Computed values

HSE run on Ca2SnO4 (Pbam), interstitial Ca (remark: further charges may be stable) finished: transition level ε(0/+2) measured from the VBM = 3.49 eV, transition level ε(0/+2) measured down from the CBM = 1.05 eV
r²SCAN run on orthorhombic lanthanum lutetium oxide, neutral vacancy on the La sublattice, La-rich chemical potentials finished: ΔE_f without atomic relaxation = 15.28 eV
r2SCAN with HSE06 band edges run on Mg2HgCdS4 (I-42m), Fe on Mg's site, in the growth that favours it most (remark: further charges may be stable) finished: defect formation energy with E_F halfway between the VBM and CBM = 0.15 eV
r2SCAN with HSE06 band edges run on LiVO₂(TeO₃) (P2₁2₁2₁), H in an interstitial position finished: number of unpaired electrons in the +1 charge state = 0.00, number of unpaired electrons in the 0 charge state = 1
r2SCAN with HSE06 band edges run on clinopyroxene CaZnGe₂O₆, H in an interstitial position, in the growth regime where the defect forms most readily finished: formation energy at the VBM for charge state +1 = -1.98 eV, formation energy at the VBM for charge state -1 = 5.76 eV
HSE run on C₀.₀₇₃Ge₀.₉₂₇ (Fd-3m), configurationally random alloy finished: calculated bandgap energy = 0.1 eV
r²SCAN run on Ca₄PNSe (Cmcm) finished: volume = 23 Å3/atom
r2SCAN+U run on Mn2(PO4)Cl (Pna21), neutral P vacancy, P-rich finished: ΔE_f without atomic relaxation = 15.87 eV, total moment difference (final − initial) = 1 Bohr magnetons
HSE run on indium gallium zinc oxide (InGaZnO₄) (P2/m), Al–vacancy defect pair (Al_Zn–V_Zn), modeled as an ordered alloy (remark: the host may rearrange around Al_Zn–v_Zn(+2); a lower state of Al_Zn–v_Zn(+2) may be missing; the host may rearrange around v_Zn(+1); a lower state of v_Zn(+1) may be missing) finished: complex binding energy for Fermi level at the valence band maximum (positive means attraction) = 0.14 eV
HSE run on BiRuSbO₆(0001) surface (P-31c), terminated by half a plane of Bi over 3 O, from the bulk band edges finished: electron affinity (EA) = 3.3 eV
r2SCAN with HSE06 band edges run on ordered Cd₀.₇₅Zn₀.₂₅O (Pmn2₁), Li atom occupying a Zn lattice site, in the growth regime where the defect forms most readily finished: defect formation energy with E_F halfway between the VBM and CBM = 1.56 eV
r2SCAN with HSE06 band edges run on Ag2BiO3 (Pnn2), N on O's site, site 4c at 0.2 0.82 0.82, in equilibrium with the phases into which the crystal would decompose finished: formation energy at the VBM for charge state +3 = 3.58 eV, formation energy at the VBM for charge state +2 = 3.75 eV, formation energy at the VBM for charge state +1 = 4.43 eV, formation energy at the VBM for charge state 0 = 5.05 eV, formation energy at the VBM for charge state -1 = 5.26 eV
r²SCAN run on Er₀.₂₅Gd₀.₇₅VO₄ (I4₁/amd), configurationally random alloy finished: ΔH_f = -3.3 eV per atom
HSE run on La₂AgP₂O (C2/m), N atom occupying an O lattice site finished: acceptor ionization energy (−1/0) = 0.01 eV, transition level ε(−1/0) measured down from the CBM = 0.56 eV
r2SCAN+rVV10 run on In₂TeS₄(110) surface (I4/m), terminated by half a plane of Te over S, from the bulk band edges finished: electron affinity (EA) = 3.9 eV
r²SCAN run on Zr₂Ni₂InSb(001) surface (I-42d), terminated by Zr₂InSb over 2 Ni finished: work function Φ = 3.8 eV